Calculated properties

formula, symmetry, functional, ΔHf [eV atom⁻¹]
B2 Co5 Ga1 Hf2, P4/mbm, r2SCAN meta-GGA, -0.50